First-principles data

compound	theory	remark	transition-state energy relative to the separately adsorbed reactants [eV]
step in which adsorbed MoCl2 and adsorbed H react to give adsorbed MoCl and adsorbed HCl on Mo(111)	optB88-vdW//rev-vdW-DF2	the same calculation in rev-vdW-DF2 missed its lab check; only an estimate, as no saddle converged; a reactant or product has no intact minimum	3.17
step in which adsorbed CHCHCHCHC and adsorbed O react to give adsorbed CCHCHCHC and adsorbed OH on Ru(10-15)	r2SCAN+rVV10//rev-vdW-DF2	the same calculation in rev-vdW-DF2 missed its lab check	1.53